Simulation summary

[HSE06] MoP2 in C2/m, at 9 GPa (remark: without LO-TO splitting): highest Γ-point phonon frequency = 548 cm⁻¹
[r²SCAN] Ta2Ba2O7 in Imma, +2.4% [001]/[010] shear strain (remark: without LO-TO splitting): highest Γ-point phonon frequency = 857 cm⁻¹
[PBEsol] ScAuTe2 in R-3m (remark: without LO-TO splitting): highest Γ-point phonon frequency = 251 cm⁻¹
[PET-OMat-S (machine-learned potential)] CuLaTe in P4/nmm, in the LaAuTe lattice (remark: without LO-TO splitting): highest Γ-point phonon frequency = 128 cm⁻¹
[WC] ScPdAs in F-43m (remark: without LO-TO splitting): highest Γ-point phonon frequency = 235 cm⁻¹
[r²SCAN] IrLaCa in P3m1 (remark: without LO-TO splitting): highest Γ-point phonon frequency = 180 cm⁻¹
[PBEsol] MoNbVP3 in R3, (0001) biaxial strain, ε = +1.6% (remark: without LO-TO splitting): highest Γ-point phonon frequency = 415 cm⁻¹
[WC] Zr2N2O in I4/mmm (remark: without LO-TO splitting): highest Γ-point phonon frequency = 763 cm⁻¹
[r²SCAN] RbPSe3 in Immm (remark: without LO-TO splitting): highest Γ-point phonon frequency = 511 cm⁻¹
[rVV10] Mo2PtReS8 in P-6m2 (remark: without LO-TO splitting): highest Γ-point phonon frequency = 426 cm⁻¹
[vdW-DF2] IrYH6 in R-3m (remark: without LO-TO splitting): highest Γ-point phonon frequency = 2098 cm⁻¹
[PBEsol] Sn2Si3Se6 in C2 (remark: without LO-TO splitting): highest Γ-point phonon frequency = 295 cm⁻¹